crystal  space group  system  functional  substitution energy E_sub [eV]
Ti4Cu2O (titanium copper oxide)  Fd-3m, no. 227  cadmium on the copper site (Cd_Cu), 1-in-8 replacement  SevenNet-l3i5 (machine-learned potential)  1.12